Simulation summary

## amorphous 5:1:6 indium-gallium-zinc oxide, O atom (bonded to 1 In and 2 Zn; 3.86 Å from the defect) at an O vacancy holding two H (charge 0; as two H on metals; the missing O was bonded to 3 In; nearest metals In at 2.0 Å, In at 2.4 Å, In at 2.5 Å, In at 2.6 Å and In at 3.1 Å)
DFT-r2SCAN results
remark: not checked against measurements; a learned potential made the glass; includes a lasting rearrangement of the glass; with the core hole its sign may differ
initial-state ΔBE(O 1s) vs. the O mean in the defect-free film: -0.30 eV
initial-state contribution to the O 1s binding energy shift, referenced to the same atom with no defect present: 0.09 eV

## amorphous Al2O3 with 7.2 OH per nm², reaction O-H* + BCl3 → O-BCl2* + HCl, 1.11 nm² cell, gas at 10 Pa
transition-state theory on rev-vdW-DF2//r²SCAN+rVV10 results
remark: this method missed its lab check on sticking probabilities; a lower path may exist; one patch of a glass that a learned potential made; other bonds change too; the saddle may be that of another motion; the slab has a lower form; with estimated vibrations
log10(k_rev/s⁻¹) at 250 °C: 6.4
lg of the reactive collision probability at the surface at 250 °C: 0.0

## reaction Al(hfac)(CH3)2* → Al(hfac)(CH3)* + CH3* on Cu(111), hfac: hexafluoroacetylacetonate
optB88-vdW//rev-vdW-DF2 results
remark: the same calculation in rev-vdW-DF2 missed its lab check
activation energy from the adsorbed reactant: 0.68 eV
transition-state energy referenced to the vapour-phase reactant: -0.14 eV

## amorphous In-Ga-Zn oxide (In:Ga:Zn = 1:1:2), O atom (bonded to 1 In, 1 Ga and 1 Zn at 1.83 to 2.10 Å), defect-free, quenched sample 2
LAK on r²SCAN geometries results
remark: such values missed their lab check; a learned potential made the glass; the sign means little, as η is near 1
¹⁷O quadrupolar coupling constant C_Q: -3.61 MHz

## InGaZnO4 (P2/m), vacancy of In next to a vacancy of O, Ga and Zn ordered in rows, charge 0, spin 1/2, on the In site with 6 O at a mean 2.19 Å and the O site with 3 In and 1 Zn at a mean 2.12 Å, about Cs symmetry, nucleus: Zn with 5 O at 1.97 to 2.20 Å, 2.02 Å from the atom with the most spin
PBEsol on HSE06 geometries results
⁶⁷Zn electric quadrupole coupling e²qQ/h: -13.1 MHz
Voronoi atomic spin population ρ: 0.048 electrons

## reaction HCl* + O* → OH* + Cl* on Al-terminated γ-TiAl(110)
harmonic transition-state theory on optB88-vdW//rev-vdW-DF2 results
remark: the same calculation in rev-vdW-DF2 missed its lab check on barriers
log₁₀(k1/s⁻¹), forward step, per site with θ = 1 for each adsorbed reactant, T = 200 °C: 10.7
log₁₀(k1/s⁻¹), forward step, per site with θ = 1 for each adsorbed reactant, T = 300 °C: 10.9
log₁₀(k1/s⁻¹), forward step, per site with θ = 1 for each adsorbed reactant, T = 400 °C: 11.0

## a-HfO2 with an OH site density of 6.7 sites/nm², reaction O-H* + HfCl4 → O-HfCl3* + HCl at a full inhibitor layer of hexanethiol (bound by HexSH + OH* → C6H13S* + H2O; 4.2 per nm²), less one molecule per cell,, 1.19 nm² cell, gas at 10 Pa
transition-state theory on ωB97M-V//r²SCAN+rVV10 results
remark: not checked against measurements; a higher saddle may lie on the way; an unconfirmed saddle; one patch of a glass that a learned potential made; the separated products may be too high; with estimated vibrations
log10 of the net rate per site in s⁻¹ at 150 °C, ignoring competing reactions: 1.6
log10 of the net rate per site in s⁻¹ at 250 °C, ignoring competing reactions: 3.6
log10 of the net rate per site in s⁻¹ at 350 °C, ignoring competing reactions: 4.0

## the gas-phase dissociative ionization e⁻ + TaO(OMe)2 → TaO(OMe)⁺ + OCH3 + 2 e⁻
r²SCAN-D4//ωB97X-D3(BJ) results
remark: not checked against measurements
0 K thermochemical threshold energy: 12.10 eV

## gas-phase dissociation AlCl(OiPr) → Al(OiPr) + Cl
PBE0-D3(BJ)//ωB97X-D3(BJ) results
remark: not checked against measurements
bond dissociation energy (BDE) at 0 K: 3.07 eV

## reaction CH3CCHC(CH3)O* + O* → CH3CCHC(CH2)O* + OH* on the Mo(110) surface
rev-vdW-DF2 results
remark: this method missed its lab check
activation energy relative to the separately adsorbed reactants: 1.43 eV

## amorphous 5:1:3 indium-gallium-zinc oxide, O atom (bonded to 1 Ga and 3 Zn; to 1 Ga and 2 Zn without the defect; 2.38 Å from the defect) at interstitial H (charge -1; as H on metal; nearest metals Zn at 1.7 Å, Ga at 1.7 Å, Zn at 2.8 Å, Zn at 2.9 Å and Ga at 3.1 Å)
DFT-r2SCAN results
remark: such values missed their lab check; a learned potential made the glass; usually not the lowest form at this charge; includes a lasting rearrangement of the glass; the sign means little, as η is near 1
¹⁷O quadrupolar coupling constant C_Q: 1.69 MHz
ηQ: 0.90

## Al2Y (Fd-3m), antisite mixing between the sublattices, long-range order parameter 0.76, where 1 is ordered and 0 random
DFT-PBEsol results
DOS at EF: 0.57 states/(eV atom)
per-atom energy increase over the pristine crystal: 0.164 eV per atom

## gas-phase dissociative ionization e⁻ + AlH(OtBu) → AlH⁺ + OtBu + 2 e⁻
ωB97M-V//ωB97X-D3(BJ) results
remark: not checked against measurements
0 K thermochemical threshold energy: 11.53 eV

## RuOF* → RuO* + F* on Ru(0001) precovered with 5.9 N/nm², 1.02 nm² cell
harmonic transition-state theory on rev-vdW-DF2 results
remark: this method missed its lab check on clean surfaces' barriers; the barrier may be too high, as the path starts above the reactants' lowest state
log10(kf/s⁻¹) at 200 °C: 1.2
log10(kf/s⁻¹) at 300 °C: 3.1
log10(kf/s⁻¹) at 400 °C: 4.4
log10 of the reverse rate constant in s⁻¹ at 300 °C, per site at unit coverages: 1.4

## Cl_O defect in a-Ga-Zn-O (Ga/Zn = 5/1), at an O site originally bonded to Ga at 1.84 Å, Ga at 1.92 Å, Ga at 1.96 Å
DFT-r2SCAN results
remark: a learned potential made the glass; not checked against measurements; one site in one model
transition level ε(+/-) measured down from the CBM: -0.60 eV

## α-cristobalite SiO2(101) with single silanols (one OH per surface Si) at 4.9 per nm², reaction O-SiMe2(NMe2)* + H2 → O-SiHMe2* + HNMe2 (co-reactant's ligand exchange; following O-H* + SiMe2(NMe2)2 → O-SiMe2(NMe2)* + HNMe2; the grafted Si is bonded to one O of the surface), 1.63 nm² cell
transition-state theory on ωB97M-V//r²SCAN+rVV10 results
remark: r2SCAN+rVV10 missed its lab check on barriers
lg(r/s⁻¹) per free surface site, gas → TS, 1 Torr, 100 °C: -24.9
lg(r/s⁻¹) per free surface site, gas → TS, 1 Torr, 200 °C: -18.9
lg(r/s⁻¹) per free surface site, gas → TS, 1 Torr, 300 °C: -15.0
lg(r/s⁻¹) per free surface site, gas → TS, 1 Torr, 400 °C: -12.2

## clean silicon (001) 2×1 surface with one carbon atom in the nearest like top-layer site not bonded to the site, reaction GeH4(g) → GeH3* + H* (dissociative adsorption) at the two atoms of one dimer (bare Si and bare Si), 2.36 nm² cell
r²SCAN+rVV10 results
zero-point vibrational contribution to the activation energy out of the adsorbed precursor state: -0.02 eV
ZPE correction to the apparent activation barrier, measured from the separated reactants: 0.00 eV
zero-point energy correction to the adsorption energy before reaction: 0.03 eV
change in the product's energy relative to the separated reactants on including ZPE: 0.06 eV

## CO substituting for Se in freestanding monolayer 2H-WSe2
rev-vdW-DF2 results
remark: such values missed their lab check
transition level ε(-/2-) measured from the VBM: 2.04 eV
transition level ε(-/2-) measured down from the CBM: -0.44 eV
ε(-1/-2) vs. vacuum: -3.27 eV

## Ga–O bond cleavage in the Ga silicate cluster model [Ga(OH)3-OSi(OH)3]⁻ by OH⁻ in aqueous solution, 3 further explicit waters, etchant at 1 mol/L, hydrolysis
ωB97M-V/C-PCM//B3LYP-D4 results
remark: this method missed its lab check; continuum solvation is poor at so high a charge; the metal has fewer neighbors than in many solids, so may react far more easily than its film; the metal may hold too few waters; ωB97M-V's barriers on metals are below measured ones; forms with a further bridge, which can be much lower, were left out
effective activation Gibbs energy at 25 °C (maximum rise above the lowest preceding minimum, reactants included): 36.3 kJ mol⁻¹
log₁₀(k_TST/s⁻¹) per bond (25 °C, [etchant] = 1 M): 6.4

## the gas-phase reaction GeH2Et2 → GeH2Et + Et
a collision-limit estimate on ωB97M(2)//PBE0-D3(BJ) results
remark: not checked against measurements
log10 of an upper bound on the high-pressure rate constant in s⁻¹ at 200 °C: -15.1
log10 of an upper bound on the high-pressure rate constant in s⁻¹ at 300 °C: -8.9
log10 of an upper bound on the high-pressure rate constant in s⁻¹ at 400 °C: -4.6

## Cl substituting for Al at the (112)[1-10] symmetric tilt grain boundary in θ-CuAl2, 1.21 solute atoms per nm²
LAK + Landauer transport results
remark: the same calculation in r2SCAN missed its lab check on pure metals' clean boundaries; may include another fault beside the boundary; a lower structure may exist; may not be converged
ΔγGB (specific resistance change from the clean GB): 0.231 fΩ m²
resistance–area product (RA): 0.844 fΩ m²
mean reflection coefficient for electrons: 45.1 %
Landauer conductance per unit cross-sectional area: 0.5349 ×10¹⁵ S/m²

## a-In-Zn-O (cation ratio In:Zn = 2:1), O atom (of a hydroxyl; neighbours In at 2.22 Å (which has 6 O), In at 2.24 Å (6 O), In at 2.65 Å (6 O); H at 0.974 Å; 0.97 Å from the defect) at interstitial H (charge -1; as a hydroxyl; nearest metals Zn at 2.6 Å, In at 2.7 Å, In at 2.8 Å, Zn at 2.9 Å and In at 3.1 Å)
HSE06 ΔSCF on r²SCAN geometries results
remark: a learned potential made the glass; it may ionize in a larger cell; metals trap two of the electrons, and in HSE06 such forms are almost never as stable as charge +1; without the cell's charged background, about 0.2 eV higher per unit of positive charge
O 1s XPS binding energy shift vs. the mean over O atoms in the defect-free film: 1.34 eV

## diamond (C), As substitutional, charge +1, atom: C with 4 C at 1.52 to 1.56 Å, 2.6 Å from the defect
HSE06 ΔSCF on r²SCAN geometries results
remark: such values missed their lab check
C 1s core-level binding energy shift from the defect-free crystal: 1.02 eV

## diamond-cubic Ge (Fd-3m), Rh on Ge's site, net spin 1 μB at charge 0 and 0 μB at charge -1
DFT-HSE06 results
remark: such values missed their lab check
FWHM at 0 K of the luminescence from electron capture by a centre of charge 0: 0.10 eV
emission FWHM at 0 K for hole capture in charge state -1: 0.09 eV